Compound  Space group  Case  Method  Remark  Result
Rh$_2$Si  No. 62  hop of a host Rh atom into an adjacent Rh vacancy, 2.77 Å jump with fractional vector 0.32, -0.5, 0.13, from the 4c Rh site whose nearest neighbor is Si at 2.47 Å to the 4c Rh site whose nearest neighbor is Si at 2.39 Å  DFT (r2SCAN)  not checked against measurements  forward hop barrier 0.89 eV; saddle-point energy relative to the final state of the forward jump 0.93 eV
glassy InGaZnO$_4$  -  O atom (bonded to 1 In, 2 Ga and 1 Zn; 3.29 Å from the defect) at an O vacancy holding one H (charge -1; as H on metal; the missing O was bonded to 1 In, 1 Ga and 1 Zn; nearest metals Ga at 1.8 Å, Zn at 2.1 Å, In at 2.6 Å, Zn at 2.7 Å and Zn at 3.3 Å)  DFT (r2SCAN)  not checked against measurements; a learned potential made the glass; it may ionize in a larger cell; metals trap two of the electrons, and in HSE06 such forms are almost never as stable as charge +1; includes a lasting rearrangement of the glass; without the cell's charged background, about 0.2 eV higher per unit of positive charge; with the core hole its sign may differ  initial-state O 1s core-level binding energy shift relative to the O average in the defect-free film -0.28 eV; initial-state ΔBE(O 1s) vs. the same atom without the defect -0.02 eV
(101) surface of α-cristobalite SiO$_2$ with a single-silanol density of 4.9 nm⁻²  -  Si atom (in a molecule with no bond to the surface; bonded to 2 H and 2 N) of intact adsorbed SiH2(NHtBu)2, coverage 0.61 per nm²  r2SCAN ΔSCF on r2SCAN+rVV10 geometries  not checked against measurements  core-level Si 2p3/2 binding-energy shift (relative to Si bonded to 2 H and 2 N in gaseous SiH2(NHtBu)2) 0.59 eV; initial-state part of the Si 2p3/2 shift (relative to Si bonded to 2 H and 2 N in gaseous SiH2(NHtBu)2) 1.25 eV; final-state (screening) part of the Si 2p3/2 shift (relative to Si bonded to 2 H and 2 N in gaseous SiH2(NHtBu)2) -0.66 eV
bare Ru(0001)  -  TiCl4 adsorbed on a full inhibitor layer of butanethiol (bound by BuSH → C4H9S* + ½ H2; 5.7 per nm²), 1.57 nm² cell  r2SCAN+rVV10  -  closest Ti···H contact, Ti of the molecule to H of an inhibitor 2.90 angstrom; vertical position of the precursor's Ti atom relative to the topmost non-hydrogen atom of the unperturbed layer, positive above 3.0 angstrom; sum of the Bader net atomic charges over the adsorbed molecule -0.37 e
reaction EtCpH* → (EtCp)* + H* on Si-terminated NiSi2(111)  -  EtCpH: 1-ethylcyclopentadiene  optB88-vdW//rev-vdW-DF2  not checked against measurements  ΔE$_{rxn}$ (species adsorbed separately) 0.15 eV
the gas-phase dissociative electron attachment e⁻ + CHFI → CFI + H⁻  -  -  r2SCAN-D4//ωB97X-D3(BJ)  not checked against measurements  reaction threshold energy from thermochemistry at 0 K 2.77 eV
Si(100)-(2×1), with one H on each dimer atom  -  C atom (in C6H10; bonded to 3 H and C; one of 2 alike) of reacted 3-hexyne (inserted into a surface Si-Si bond), coverage 0.85 per nm²  r2SCAN+rVV10  other products may be lower  d(C–H) 1.09 angstrom; bond length d(C-C) 1.53 angstrom; height above the topmost non-hydrogen atom of the adsorbate-free surface 3.3 angstrom
MoOCl$_4$ on O-precovered Mo(110) (10.7 O/nm²)  -  1.12 nm² cell  r2SCAN+rVV10//rev-vdW-DF2  the same calculation in rev-vdW-DF2 missed its lab check on clean surfaces; the layer rearranges into a higher form than its reference, and a lower one may exist; a pose with a barely broken bond is lower; an adsorbed state may be short-lived; it may split as it lands; the layer has a lower arrangement that the search missed  energy of adsorption (negative = exothermic) -3.69 eV; coverage-induced change in adsorption energy from the clean surface (positive if weaker) 3.10 eV
dissociative ionization of gaseous InF$_3$(CO) by electron impact to give InF$_3$ + CO⁺ + 2 e⁻  -  -  ωB97M-V//ωB97X-D3(BJ)  not checked against measurements  reaction threshold energy from thermochemistry at 0 K 14.68 eV
SiH$_3$ on the Si/Ti-terminated (0001) surface of Ti$_5$Si$_3$  -  -  r2SCAN+rVV10//rev-vdW-DF2  the same calculation in rev-vdW-DF2 missed its lab check; run without spin, with rev-vdW-DF2's change with spin added; the program warned about an electronic state  formation energy relative to SiH$_4$(g) and H$_2$(g) -2.19 eV
the aqueous reaction H3PO4 + [Si(OH)3(OAl(OH)3)]⁻ → Si(OH)3(OP(O)(OH)2) + [Al(OH)4]⁻  -  undissociated molecules at 1 mol/L in pure water, no explicit solvent  ωB97M-V/C-PCM//B3LYP-D4  checked against only a few measurements  ΔG of reaction (25 °C) 37.2 kJ/mol
zincite (ZnO)  -  vacancy-Mg pair (VZn–MgZn), charge +1, spin 3/2, about Cs symmetry, nucleus: O with 3 Zn at 2.01 to 2.02 Å, 3.63 Å from the atom with the most spin  hybrid DFT (HSE06)  -  ¹⁷O principal hyperfine coupling constant (smallest in magnitude) 23.3 MHz; ¹⁷O HFC principal value A$_{ii}$ (second largest in magnitude) 23.4 MHz; ¹⁷O A-tensor eigenvalue of largest magnitude -100 MHz; A$_{iso}$^core(¹⁷O) 35.5 MHz
Σ49 (853)[-111] symmetric tilt grain boundary in bcc Ta  -  -  r2SCAN + Landauer transport  this method missed its lab check  specific resistance (resistance × area) 0.773 fΩ m²; electron reflection coefficient R (mean) 57.1 %; Landauer G/A 0.7392 ×10¹⁵ S/m²
the gas-phase dissociative ionization e⁻ + InEtCl2 → InCl2⁺ + C2H5 + 2 e⁻  -  -  r2SCAN-D4//ωB97X-D3(BJ)  not checked against measurements  reaction threshold energy from thermochemistry at 0 K 10.44 eV
surface reaction O$_2$(ad) → 2 O(ad) on Rh(111) with coadsorbed CH$_2$CHCH$_2$ (3.0 nm⁻²)  -  1.01 nm² cell  r2SCAN+rVV10//rev-vdW-DF2  the same calculation in rev-vdW-DF2 missed its lab check on clean surfaces' barriers; the slab's lower magnetic state isn't used; the clean surface's value is doubtful  change in transition-state energy from the clean surface, with both energies relative to the gas -0.21 eV
hydrolysis of Si(OH)$_3$–OSiH$_3$ (a cluster mimicking SiO$_2$) at the Si–O bond promoted by HF(aq)  -  3 further explicit waters, etchant at 1 mol/L, associative path  LC-ωPBE-D3(BJ)/SMD//B3LYP-D4  this method missed its lab check; the change with temperature is unreliable  log10 of the pseudo-first-order Eyring rate constant per bond in s⁻¹ at 80 °C and 1 mol/L etchant -2.0